Calculated properties

Within r2SCAN+rVV10, the reaction O-H* + Ru(EtCp)(dmpd) → O-Ru(EtCp)* + Hdmpd (first ligand exchange; dmpd = 2,4-dimethylpentadienyl) on α-cristobalite SiO2(101) with 4.9 single silanols per nm² (1.63 nm² cell) (remark: not checked against measurements) is found to have an adsorption energy prior to reaction, negative for binding of -1.02 eV, an E(separated products) − E(separated reactants) of 1.46 eV, a ΔE_rxn from the separated reactants to the separated products, at the most favourable site found of 1.03 eV, a reaction energy ΔE, separated reactants → adsorbed products (before desorption) of -0.61 eV and a desorption energy of the gas-phase product of 2.07 eV.
Within rev-vdW-DF2//r2SCAN+rVV10, the reaction SiH3(g) + Cl* → SiH3Cl(g) (abstraction by a radical) at a surface Si atom on Cl/Si(111) (in-plane supercell area of 1.15 nm²) (remark: not checked against measurements) is found to have an adsorption energy prior to reaction (negative values indicate binding) of -0.17 eV, a net energy change from isolated reactants to isolated products of -0.50 eV, a ΔE (separated reactants → adsorbed products, before desorption) of -0.83 eV and an E_des of the gas-phase product of 0.33 eV.
The reaction Si-H* + WF6 → Si-WF5* + HF (ligand exchange on a hydrogen-ended surface) on Si0.5Ge0.5(100)-(2×1), with one H on each dimer atom (1.22 nm² cell) was studied in HSE06-D3(BJ)//r2SCAN+rVV10 with a ωB97M-V cluster correction (remark: not checked against measurements; one random arrangement of the alloy), where its adsorption energy prior to reaction, negative for binding equals -0.39 eV, its E(separated products) − E(separated reactants) equals 0.78 eV, its reaction energy ΔE, separated reactants → adsorbed products (before desorption) equals 0.64 eV and its desorption energy of the gas-phase product equals 0.14 eV.